KSO4 (P-1), phosphorus at the oxygen position (site 4 of 4), 1/16 substitution
functional: SCAN+rVV10
total magnetic moment per cell: 1 μ_B
largest local magnetic moment (spin contribution): 0.363 μ_B

ferroelectric lithium metaniobate (R3c), lead at the niobium position, 1/8 substitution
functional: AM05
total magnetic moment per cell: 0.999 μ_B
largest local magnetic moment (spin contribution): 0.136 μ_B

orthorhombic magnesium germanium nitride (Pna2_1), manganese at the magnesium position, 1/8 substitution
functional: DFT (r2SCAN)
total magnetic moment per cell: 5 μ_B
largest local magnetic moment (spin contribution): 4.130 μ_B

Ag2MnF5 (C2/c), mercury at the silver position, 1/8 substitution
functional: DFT (LDA)
total magnetic moment per cell: 1 μ_B
largest local magnetic moment (spin contribution): 3.822 μ_B